one Pb atom on defect-free freestanding single-layer 1T-HfSe2, relaxed adsorbed position, 48 atoms per periodic cell of the sheet; r²SCAN+rVV10 (remark: the spin state depends on the k-mesh); absolute HOMO level on the vacuum scale, atom side -4.43 eV; LUMO level, with the atom-side vacuum level as zero -4.36 eV
one Na atom on free-standing monolayer 1H-WS2 with one W vacancy, where it lands, in a periodic sheet of 80 atoms; r²SCAN+rVV10; absolute HOMO level on the vacuum scale, atom side -4.77 eV; LUMO level, with the atom-side vacuum level as zero -4.46 eV
one Ti atom on suspended single-layer 1H-MoS2 with a vacancy cluster of one Mo plus three nearest-neighbour S atoms, cut from the top face, adsorbed state reached from the upper face, periodic substrate layer of 77 atoms; HSE06+rVV10 on r²SCAN+rVV10 geometries; absolute HOMO level on the vacuum scale, atom side -6.26 eV; LUMO level, with the atom-side vacuum level as zero -5.31 eV
one Ti atom on free-standing monolayer 1H-MoTe2 with O in place of one Te of the upper face, where it lands from above, in a periodic sheet of 63 atoms; r²SCAN+rVV10; absolute HOMO level on the vacuum scale, atom side -4.79 eV; LUMO level, with the atom-side vacuum level as zero -4.39 eV
one Na atom on free-standing monolayer 1H-MoS2 with one S vacancy in the upper face, where it lands from above, in a periodic sheet of 80 atoms; r²SCAN+rVV10; absolute HOMO level on the vacuum scale, atom side -4.88 eV; LUMO level, with the atom-side vacuum level as zero -4.32 eV
Li single atom on free-standing 1H-phase MoS2 monolayer with one Re dopant occupying one Mo site, relaxed adsorbed position, 81 atoms per periodic cell of the sheet; r²SCAN+rVV10; absolute HOMO level on the vacuum scale, atom side -4.29 eV; LUMO level, with the atom-side vacuum level as zero -3.96 eV
single Y atom on freestanding 1T-PtS2 monolayer with one S vacancy in the top S layer, adsorbed state reached from the upper face, periodic substrate layer of 47 atoms; HSE06+rVV10 on r²SCAN+rVV10 geometries; absolute HOMO level on the vacuum scale, atom side -5.68 eV; LUMO level, with the atom-side vacuum level as zero -5.14 eV
single Mg atom on unsupported monolayer hexagonal BN with a one-ring, six-atom pore, relaxed adsorbed position, 66 atoms per periodic cell of the sheet; r²SCAN+rVV10; absolute HOMO level on the vacuum scale, atom side -5.28 eV; LUMO level, with the atom-side vacuum level as zero -3.29 eV
one Mo atom on free-standing monolayer 1T-PtSe2 with one Pt vacancy, where it lands from above, in a periodic sheet of 47 atoms; HSE06+rVV10 on r²SCAN+rVV10 geometries; absolute HOMO level on the vacuum scale, atom side -5.19 eV; LUMO level, with the atom-side vacuum level as zero -4.44 eV
Ag adatom on freestanding h-BN (monolayer) with a four-atom pore, made by removing one N and its three neighbours, with all 6 rim atoms replaced by O, relaxed adsorbed position, 68 atoms per periodic cell of the sheet; r²SCAN+rVV10; absolute HOMO level on the vacuum scale, atom side -3.57 eV; LUMO level, with the atom-side vacuum level as zero -2.29 eV
Pd adatom on freestanding 1H-MoS2 (monolayer, ε = 6% biaxial tension) with one S vacancy on each side, nearest to each other, relaxed adsorbed position, 79 atoms per periodic cell of the sheet; HSE06+rVV10 on r²SCAN+rVV10 geometries; absolute HOMO level on the vacuum scale, atom side -6.01 eV; LUMO level, with the atom-side vacuum level as zero -5.39 eV
Sb adatom on a free-standing 1H-WS2 monolayer with a V_S2 column vacancy (top and bottom S of the same column missing), relaxed adsorbed position, 79 atoms per periodic cell of the sheet; HSE06+rVV10 on r²SCAN+rVV10 geometries; absolute HOMO level on the vacuum scale, atom side -5.94 eV; LUMO level, with the atom-side vacuum level as zero -5.25 eV
one Zr atom on free-standing monolayer 1H-MoS2 with a vacancy of one Mo and all its six S neighbours, where it lands, in a periodic sheet of 74 atoms; HSE06+rVV10 on r²SCAN+rVV10 geometries; absolute HOMO level on the vacuum scale, atom side -6.01 eV; LUMO level, with the atom-side vacuum level as zero -5.43 eV
Au on free-standing 1L h-BN with a V_B under +2% biaxial strain (tensile), relaxed adsorbed position, 71 atoms per periodic cell of the sheet; r²SCAN+rVV10; absolute HOMO level on the vacuum scale, atom side -5.41 eV; LUMO level, with the atom-side vacuum level as zero -3.92 eV
single Sr atom on free-standing pristine h-BN monolayer, relaxed adsorbed position, 72 atoms per periodic cell of the sheet; HSE06+rVV10 on r²SCAN+rVV10 geometries; absolute HOMO level on the vacuum scale, atom side -3.58 eV; LUMO level, with the atom-side vacuum level as zero -1.37 eV
one manganese atom on an unsupported 1T-HfS2 monolayer with two sulfur vacancies, one on each side, at the closest possible distance, relaxed adsorbed position, 46 atoms per periodic cell of the sheet; r²SCAN+rVV10; absolute HOMO level on the vacuum scale, atom side -4.86 eV; LUMO level, with the atom-side vacuum level as zero -4.75 eV
one Cu atom on suspended single-layer 1H-MoS2 with a pair of neighbouring V_S in the upper face, adsorbed state reached from the upper face, periodic substrate layer of 79 atoms; HSE06+rVV10 on r²SCAN+rVV10 geometries; absolute HOMO level on the vacuum scale, atom side -5.59 eV; LUMO level, with the atom-side vacuum level as zero -4.73 eV
one Ir adatom on free-standing monolayer 1H-MoS2 with a 21.8° pentagon-heptagon tilt boundary containing S-S bonds, relaxed adsorbed position, 120 atoms per periodic cell of the sheet; HSE06+rVV10 on r²SCAN+rVV10 geometries (remark: the cell has a second, opposite boundary); absolute HOMO level on the vacuum scale, atom side -5.80 eV; LUMO level, with the atom-side vacuum level as zero -5.42 eV
one Ti atom on free-standing monolayer h-BN with a four-atom hole (one N and its three neighbours) whose 6 rim atoms each carry one H, where it lands, in a periodic sheet of 74 atoms; r²SCAN+rVV10; absolute HOMO level on the vacuum scale, atom side -3.22 eV; LUMO level, with the atom-side vacuum level as zero -1.87 eV
one Ag atom on free-standing monolayer InSe with one Se vacancy in the upper face, where it lands from above, in a periodic sheet of 63 atoms; r²SCAN+rVV10; absolute HOMO level on the vacuum scale, atom side -4.72 eV; LUMO level, with the atom-side vacuum level as zero -4.27 eV
one Rh atom on suspended single-layer 1H-WS2 with a pair of neighbouring V_S in the upper face, adsorbed state reached from the upper face, periodic substrate layer of 79 atoms; HSE06+rVV10 on r²SCAN+rVV10 geometries; absolute HOMO level on the vacuum scale, atom side -5.88 eV; LUMO level, with the atom-side vacuum level as zero -4.35 eV
In single atom on defective free-standing 1H-MoSe2 monolayer with a seven-atom vacancy (1 Mo + its 6 Se neighbours), relaxed adsorbed position, 74 atoms per periodic cell of the sheet; r²SCAN+rVV10; absolute HOMO level on the vacuum scale, atom side -5.42 eV; LUMO level, with the atom-side vacuum level as zero -5.15 eV
one Re adatom on free-standing monolayer 1H-MoS2 with a 21.8° pentagon-heptagon tilt boundary containing S-S bonds, relaxed adsorbed position, 120 atoms per periodic cell of the sheet; r²SCAN+rVV10 (remark: the cell has a second, opposite boundary); absolute HOMO level on the vacuum scale, atom side -5.40 eV; LUMO level, with the atom-side vacuum level as zero -5.17 eV
Ni on free-standing 1L h-BN with a V_B under +6% biaxial strain (tensile), relaxed adsorbed position, 71 atoms per periodic cell of the sheet; HSE06+rVV10 on r²SCAN+rVV10 geometries; absolute HOMO level on the vacuum scale, atom side -6.64 eV; LUMO level, with the atom-side vacuum level as zero -5.04 eV